First-principles data

With r2SCAN+rVV10, we obtain for the reaction Ca-O + H2 → Ca-H + H-O of one molecule with one Ca-O bond in CaMgSi2O6 (amorphous) (at one 2.24 Å bond picked for a low transition state, with the attacked Ca bonded to 5 O, and the leaving O to 1 Si, 1 Mg and 1 Ca at angles of 99° and 107° to the bond, at the transition state) (remark: a learned potential made the glass; other bonds change too; the attacked bond doesn't fully break) a q_Bader(attacked Ca) of 1.58 e, a net atomic charge of the leaving O from Bader analysis of -1.51 e, a Bader charge on the attacking H atom of the molecule of -0.62 e and a Bader charge on the transferred H atom of 0.57 e.